Simulation summary

Within hybrid DFT (HSE06), a La atom occupying an Er lattice site (LaEr) in cubic erbium monosulfide in Fm-3m (1 in 16) (remark: not the ground state) is found to have a largest local spin magnetic moment μ_spin of 2.909 μB.